[HSE] Ac₂CoRhO₆ [P2₁/c, No. 14]: largest absolute integrated magnetization in any Co atomic sphere = 2.61 Bohr magnetons, largest absolute integrated magnetization in any Rh atomic sphere = 0.63 Bohr magnetons, largest absolute integrated magnetization in any O atomic sphere = 0.11 Bohr magnetons
[r2SCAN+rVV10] C₃H₆Cl₄CuN₂O [P2₁/c, No. 14]: C11 = 37.8 GPa, C12 = 19.9 GPa, C13 = 8.5 GPa, C22 = 24.8 GPa, C23 = 11.3 GPa, C33 = 27.0 GPa
[r2SCAN+U] BaFe₂(SeO₃)₄ [P2/c, No. 13]: avg. Bader vol. (Ba) = 25.2 Å^3, avg. Bader vol. (Fe) = 7.6 Å^3, avg. Bader vol. (Se) = 16.0 Å^3, avg. Bader vol. (O) = 14.8 Å^3
[r²SCAN] eta-Nb3Fe3N [Fd-3m]: electric field gradient (EFG) V_zz at niobium nuclei = 3.14 ×10²¹ V/m², asymmetry parameter of the electric field gradient at Nb = 0.46, magnitude of C_Q(Nb) = 24.3 MHz, highest ν_NQR(Nb) = 3.98 MHz, electric field gradient (EFG) V_zz at nitrogen nuclei = -0.34 ×10²¹ V/m², asymmetry parameter of the electric field gradient at N = 0.00
[r²SCAN] AgSbSe₂ [C2/c, No. 15]: G = 15.2 GPa, E = 40.1 GPa, Poisson's ratio ν = 0.32, mass density = 6.49 g/cc, inverse volume compressibility = 35.6 GPa, A_U = 1.0 [measured: AgSbSe2 (cubic, Fm-3m): density 6.64 g/cm³]
[r2SCAN+rVV10] La₅AgTe₄ [Immm, No. 71]: E_f = -1.49 eV atom⁻¹
[r²SCAN] YHf2Ir3 [P4/mmm]: CIELAB lightness L* = 75, colour parameter a* = 4, CIE 1976 b* coordinate = 8, metric chroma C*_ab = 9
[r²SCAN] Y₃Ni₃Ir [Cmcm, No. 63]: CIELAB lightness L* = 80, colour parameter a* = 0.00, CIE 1976 b* coordinate = 1, metric chroma C*_ab = 1
[r²SCAN] Ca₄Ag₃Ga [Pmm2, No. 25]: bare Drude plasma energy = 3.55 eV, minimum Drude plasma frequency over polarization directions = 3.00 eV, lowest bulk plasmon energy = 10.34 eV, localised surface plasmon Q factor (−ε_1/ε_2) for 633 nm light = 0.95, solar-weighted absorptance of an optically thick sample = 31 %, fraction of daylight transmitted by a 10-nm-thick film = 42 %
[r²SCAN] La₂RuP [Amm2, No. 38]: CIELAB lightness L* = 79, colour parameter a* = -1, CIE 1976 b* coordinate = 2, metric chroma C*_ab = 2
[r²SCAN] Sc5Pd4Ag [P4/mmm]: bare Drude plasma energy = 5.84 eV, minimum Drude plasma frequency over polarization directions = 5.15 eV, lowest bulk plasmon energy = 10.86 eV, localised surface plasmon Q factor (−ε_1/ε_2) for 633 nm light = 0.84, solar-weighted absorptance of an optically thick sample = 38 %, fraction of daylight transmitted by a 10-nm-thick film = 59 %
[r²SCAN] PbZrO4 [I41/a]: avg. Bader vol. (Pb) = 13.8 Å^3, avg. Bader vol. (Zr) = 10.0 Å^3, avg. Bader vol. (O) = 12.3 Å^3